- Ga2Sr2Ge (space group C2/m), Sr_{i}^×, 30-atom simulation cell: r²SCAN+D3(BJ)-ATM+SOC D(E) averaged from about 0.4 eV below to about 0.4 eV above EF 0.330 states/eV per atom
- TiTaPtAl3 (space group Amm2), Ni substituting for Pt, 1 in 6: BEEF-vdW (remark: doubtful: it includes the strain energy of another functional's geometry) ΔE_sub 1.0 eV
- RhMg2Sr (space group Cmcm), (001) surface plane, film thickness 12.0 Å: SOGGA surface energy 0.9 J/m²
- Ni3Pd2Co2 (space group R3m), (11-20) surface plane, film thickness 3.9 Å: EAM (force field) surface energy 1.9 J/m²
- VRh (space group P4/mmm), Cd substituting for Rh, 1 in 16: PET-OMat-S (machine-learned potential) ΔE_sub 1.5 eV
- Ru5NbTi4 (space group P4/mmm), (110) surface plane, film thickness 4.3 Å: DFT-HSE06 D(E) averaged from about 0.2 eV below to about 0.2 eV above EF 0.501 states/eV per atom
- PtSi2 (space group Pnnm): DFT-r2SCAN cell length a 5.622 Å, b lattice parameter 6.044 Å, unit-cell edge length c 2.823 Å, density 8.699 g cm⁻³, mean nearest-neighbor separation 2.391 Å, minimum atomic pair distance r_min 2.357 Å
- Sn6Ru4Ce (space group I-42m), (001) surface plane, film thickness 4.9 Å: DFT-r2SCAN mean nearest-neighbor separation 2.772 Å, slab thickness between the outermost nuclei 3.758 Å, minimum atomic pair distance r_min 2.707 Å